First-principles data

Calculations on an unsupported 6-cation-layer HfO2 (101) slab cleaved from the tetragonal P42/nmc phase (indexed on a 3.6 × 3.6 × 5.2 Å cell, bare, doped with 1 Zr for Hf per 45 Å² cell, dopants in the middle layers) with r2SCAN on r2SCAN+rVV10 geometries (remark: not checked against measurements; the doped film is only metastable) yield a solution energy (taking up monoclinic ZrO2 and giving off monoclinic HfO2) of -0.058 eV per Zr and an absolute value of the change in the vacuum potential jump on dopant incorporation of 0.00 eV.